{"compound": "Y₅Mn₃Sb₈", "space_group": "R-3m", "method": "r2SCAN", "calculated density [g/cm³]": 5.965, "nearest-neighbor distance averaged over all atoms [angstrom]": 2.970, "unit-cell edge length a [angstrom]": 8.594, "cell length c [angstrom]": 20.68, "mean distance between the manganese site and the 6 closest atoms [angstrom]": 2.920}
{"compound": "Ba₂TiTaO₆", "space_group": "Fm-3m", "system": "at 3 GPa", "method": "WC", "density of electronic states g(E) within roughly 0.2 eV on either side of the Fermi level [states/eV per atom]": 0.205}